First-principles data

r²SCAN-D4//ωB97X-D3(BJ) gives the gas-phase dissociative electron attachment e⁻ + GaCl2(OPh) → GaCl2⁻ + OPh (remark: not checked against measurements) a minimum energy thermochemically required for the reaction at 0 K of -0.23 eV. ωB97M-V//ωB97X-D3(BJ) predicts that the gas-phase electron-impact dissociative ionization e + AsCl$_{2}$(NCO) → AsCl$_{2}$⁺ + NCO + 2e (remark: not checked against measurements) has a minimum energy thermochemically required for the reaction at 0 K of 11.83 eV. CCSD(T)//ωB97X-D3(BJ) predicts that the dissociative attachment of a free electron to CF$_{3}$CH$_{2}$CF$_{3}$ (gas phase, products CF$_{3}$CHCF$_{3}$⁻ and H) (parent molecule: 1,1,1,3,3,3-hexafluoropropane) (remark: not checked against measurements) has a minimum energy thermochemically required for the reaction at 0 K of 1.94 eV. r²SCAN-D4//ωB97X-D3(BJ) gives ion-pair production in the gas phase (e + SiH(NH$_{2}$)$_{2}$ → Si(NH$_{2}$)$_{2}$⁺ + H⁻ + e) (remark: not checked against measurements) a minimum energy thermochemically required for the reaction at 0 K of 9.20 eV.